- Ca3In2Sn4 (C2/m): r²SCAN density of states at the Fermi level 0.18 per eV per atom
- CaPdAu6 (P4/mmm, #123): r²SCAN Au–Au nearest-neighbor distance 2.85 Å, minimum Pd–Au interatomic distance 2.91 Å, minimum Ca–Au interatomic distance 2.94 Å
- TlAgCrCl6 (C2): r²SCAN+U+rVV10 average volume per atom 27 Å³/atom
- Zr5Sn3Se (P63/mcm, #193): r²SCAN bulk resistivity times mean free path along the axis where the product is largest 46.8 ×10⁻¹⁶ Ω m²
- Tl4SiS4 (Cc): r²SCAN+SOC spin splitting ΔE_VB 10 meV, VB spin-splitting coefficient α 0.11 eV Å, CB spin splitting 77 meV
- alpha-Mg2P2O7 (P21/c): r²SCAN elastic modulus c44 66.6 GPa, elastic modulus c55 67.5 GPa, elastic modulus c66 79.1 GPa, elastic modulus c15 -19.6 GPa, elastic modulus c25 -22.7 GPa, elastic modulus c35 0.3 GPa
- Rb2MoBr2F4 (I4/mmm, #139): HSE computed smallest direct gap 2.65 eV
- TaNbMo2 (P4/mmm, #123): r²SCAN abs(C_Q) for Nb 3.28 MHz, highest nuclear quadrupole resonance frequency of niobium 0.546 MHz, Mo-site V_zz 0.07 ×10²¹ V/m², asymmetry parameter of the electric field gradient at Mo 0.00, abs(C_Q) for Mo 0.037 MHz, highest nuclear quadrupole resonance frequency of molybdenum 0.011 MHz
- Zn3Ga3Al2 (P-1, #2): r²SCAN spectral extent of optical hyperbolicity 0.00 eV, interband ε_2 averaged over 800–2500 nm 80
- HfCl2F2 (P2/c, #13): r²SCAN+rVV10 formation energy from the elements -3.1 eV per atom
- silver nitrate (R3m, #160): r²SCAN shifted to the HSE06 gap real part of the refractive index at 589 nm with the electric field perpendicular to c 1.99, n (E ∥ c, λ = 589 nm) 1.61; vs measured: AgNO3 (Pbca): refractive index = 1.729 (at 589 nm), refractive index = 1.744 (293 K)
- Ta2B (I4/mcm): r²SCAN CIE L* 76, a* value 1, yellowness (b*) -1, colour coordinate C* (CIELAB) 2